DFT results

crystal & symmetry & system & functional & result \\
\hline
LaYO3 & P3m1 & - & GGA-PBE & length of lattice vector a 3.816 angstrom; unit cell dimension c 6.054 angstrom \\
SrCu2As2 & I4/mmm & (100) surface, 4.1 Å film & GGA-PBEsol & N(E) within ~0.2 eV of E$_{F}$ 0.459 states/eV per atom \\
Si$_{2}$C$_{3}$ & I$\bar{4}$m2 & point defect F$_\text{C}$ (site 4 of 4), substitution level 1/30 & GGA-PBEsol & computed width of the largest electronic gap close to E$_{F}$ 1.222 eV; computed electronic gap between occupied and empty levels 0.000 eV \\
Bi$_{4}$SeS$_{3}$I$_{4}$ & Pm & - & DFT-LDA & v$_{t}$ (polycrystal) 1.295 km s⁻¹; elastic Debye temperature θ$_{D}$ 139.3 K \\
Ba2TiNbO6 & P4/mmm & - & PBEsol+U & N(E) within ~0.4 eV of E$_{F}$ 0.232 states/eV per atom \\
TlInP$_{2}$ & R3m & (11$\bar{2}$0) surface, film thickness 4.3 Å & GGA-PBE & surface formation energy 0.38 J/m2 \\
NaAg2SbS4 & I-42m & - & HSE06@PBE & computed E$_{g}$ (direct) 1.647 eV \\
FeCo$_{2}$Ni & I$\bar{4}$m2 & - & WC & magnetic moment 1.60 μB/atom \\